Computed values

AgIn2Sc (space group P4/mmm) by DFT (r2SCAN) => heat of formation -0.4 eV per atom
Co8Hf3Zn (space group R3m) by DFT (r2SCAN) => calculated E_gap 0.0 eV
PPt5W (space group P4/mmm) by DFT (r2SCAN) (remark: the magnetic order is undecided) => total magnetic moment per atom 0.0 Bohr magnetons per atom
InOSc2 (space group Cmcm) by hybrid DFT (HSE06) => calculated E_gap 0.0 eV
Co2FeTi (space group Fm-3m) by r2SCAN, with independent particles => 248 nm k value of the film 3.03, film refractive index at 248 nm 1.16
Cu2HgSe2SiTe2 (space group Fmm2) by r2SCAN+rVV10 => κ_lat along the a axis at 300 K from the phonon Boltzmann equation in r2SCAN 0.99 W m-1 K-1, b-axis lattice thermal conductivity at 300 K from the Boltzmann transport equation with r2SCAN 1.05 W m-1 K-1, κ_L along c at 300 K (r2SCAN-BTE) 0.76 W m-1 K-1, phonon MFP at 50% of cumulative κ_L at 300 K from the Boltzmann transport equation with r2SCAN 7.7 nm, mean κ_lat at 300 K with no phonon–isotope scattering (r2SCAN phonon BTE) 0.95 W m-1 K-1, r2SCAN BTE 4ph share of heat-carrying phonon scattering at T = 300 K 31.5 %
SSe7Zn8 (space group F-43m) by hybrid DFT (HSE06) => calculated E_gap 2.4 eV
CuPt-ordered AlAs2Ga by a fit to the RPA's screening (on r2SCAN's bands) => inverse screening length 1.19 Å⁻¹
(001) As2Ni2Sm surface (space group I4/mmm), no spin by DFT (r2SCAN) => work function Φ 2.6 eV
Co7Fe3 (space group C2/m) by r2SCAN+rVV10 => bandwidth of hyperbolic dispersion 0.00 eV, C* value in CIELAB colour space 1, L* 77, CIE a* 0.00, b* 1, lowest plasma energy ħω_p over all polarisations 7.21 eV
(11-20) CuPt-ordered GaInP2 surface by DFT (r2SCAN) => ionization potential 5.4 eV
(210) Heusler AlMnNi2 surface by DFT (r2SCAN) => work function Φ 4.3 eV
double perovskite LaMgNaO6W (space group C2/m) by TASK => calculated offset of the lowest direct gap above the band gap from the TASK meta-GGA 0.07 eV
(01-18) AlHgSbTe surface (space group R3m) by r2SCAN+rVV10 => γ_surf 0.5 J m-2
NdRh6Sb4 (space group P-6m2), gap: HSE06 by r2SCAN+rVV10, with independent particles => thickness for OD 3 at 193 nm 54 nm, film refractive index at 193 nm 1.93, 193 nm k value of the film 1.95
NaSmMo2O8 (space group I-4), temperature: 300 by Boltzmann equation in r2SCAN => direction-averaged lattice contribution to the thermal conductivity at 300 K from Boltzmann transport theory at the r2SCAN level 2.89 W m-1 K-1, lattice thermal conductivity along the least conductive direction at 300 K (r2SCAN) 2.65 W m-1 K-1, ratio of maximum to minimum directional lattice thermal conductivity at 300 K from the Boltzmann transport equation with the r2SCAN functional 1.14, average phonon linewidth-to-frequency ratio at 300 K from the Boltzmann transport equation with r2SCAN 2.70 %, fractional contribution of intermode tunnelling to κ_ph at T = 300 K from the phonon Boltzmann equation in r2SCAN 11.72 %
Hf4GaGe (space group P4/mcc), spin-orbit: if heavy by Ziman's formula (on r2SCAN's electron-phonon coupling, with PBEsol's spin-orbit correction) => relative increase in electron-phonon resistivity with temperature at 300 K in r²SCAN (spin-orbit correction included, if any) 0.354 % per K
BiIn2Se3 (space group Immm) by r2SCAN+rVV10 => shear modulus μ 20 GPa, modulus of elasticity 53 GPa
AlAuIn (space group F-43m), spin-orbit: if heavy by the Boltzmann equation for a metal (on r2SCAN's electron-phonon coupling, with PBEsol's spin-orbit correction) => ρ_ph(300 K) 7.75 μΩ cm, minimum over directions of the phonon-limited resistivity ρ at 300 K (r2SCAN, with SOC correction if any) 7.75 μΩ cm, ratio of worst-direction to best-direction resistivity in r2SCAN, after any SOC correction 1.00, electron mean free path λ at 300 K (r2SCAN, with any SOC correction) 15.8 nm, electron Drude lifetime τ_D at T = 300 K from r2SCAN, with spin–orbit correction if any 11.9 fs, r2SCAN resistivity of a square wire of width 8 nm at 300 K, including any spin-orbit correction 18.8 μΩ cm
Y3C2 (space group P-3m1) by vdW-DF-cx => total magnetic moment per atom 0.0 Bohr magnetons per atom
Ba3O2 (space group I41md) by DFT (r2SCAN) => density ρ 3.96 g/cc, energy relative to competing phases 64 meV atom⁻¹, E_coh 4.51 eV per atom, DOS at the Fermi level 0.19 per eV per atom
In2Sc (space group Cmmm) by DFT (r2SCAN) => r2SCAN resistivity of a square wire of width 8 nm at 300 K, including any spin-orbit correction 29.9 μΩ cm, electron Drude lifetime τ_D at T = 300 K from r2SCAN, with spin–orbit correction if any 14.1 fs, phonon-limited electrical resistivity at 77 K from the Ziman formula 3.20 μΩ cm, unscreened plasma frequency (r2SCAN, spin-orbit corrected where applicable) 4.28 eV, relative increase in electron-phonon resistivity with temperature at 300 K in r²SCAN (spin-orbit correction included, if any) 0.357 % per K, ratio of worst-direction to best-direction resistivity in r2SCAN, after any SOC correction 1.81
V3W5 (space group P4/mmm) by Ziman's formula (on r2SCAN's electron-phonon coupling, with PBEsol's spin-orbit correction) => phonon-limited (1/ρ)(dρ/dT) at T = 300 K 0.390 % per K
monoclinic O3SiZn pyroxene by DFT (r2SCAN) => heat of formation -2.5 eV per atom; vs experiment: formation enthalpy -1262 kJ/mol (monoclinic, 298 K)